Computed values

Within SevenNet-0 (machine-learned potential), MgZnSe2 in P3m1 is found to have a Voigt–Reuss–Hill shear modulus of 18.55 GPa, an E<sub>Hill</sub> of 49.53 GPa, a C<sub>11</sub> of 75.11 GPa, a C<sub>12</sub> of 39.63 GPa, a C<sub>13</sub> of 32.44 GPa and a C<sub>33</sub> of 90.87 GPa.

Within EAM (force field), AgAlCu<sub>2</sub> in #44 is found to have a Voigt–Reuss–Hill shear modulus of 32.58 GPa, an E<sub>Hill</sub> of 89.40 GPa, a polycrystalline Poisson's ratio ν (Hill average) of 0.372, a longitudinal wave velocity of the polycrystalline aggregate of 4.652 km/s, a polycrystalline transverse sound velocity of 2.100 km/s and a θ<sub>D</sub>^el of 287.7 K.

Within rigid-ion Morse (force field), BaO<sub>9</sub>Sr<sub>2</sub>Ti<sub>3</sub> in #65 is found to have a Voigt–Reuss–Hill shear modulus of 92.16 GPa, an E<sub>Hill</sub> of 233.4 GPa, a polycrystalline Poisson's ratio ν (Hill average) of 0.266, a longitudinal wave velocity of the polycrystalline aggregate of 7.327 km/s, a polycrystalline transverse sound velocity of 4.135 km/s and a θ<sub>D</sub>^el of 592.8 K.

Within PET-MAD-S 1.6 (machine-learned potential), ZnHgTe2 in P3m1 is found to have a Voigt–Reuss–Hill shear modulus of 13.93 GPa, an E<sub>Hill</sub> of 37.65 GPa, a C<sub>11</sub> of 61.41 GPa, a C<sub>12</sub> of 33.01 GPa, a C<sub>13</sub> of 26.96 GPa and a C<sub>33</sub> of 84.94 GPa.